DFT results

DFT-LDA predicts that TiSn2S4Se2 (C2/m) has an electronic density of states near the Fermi level (within about 0.2 eV) of 0.224 states/eV per atom.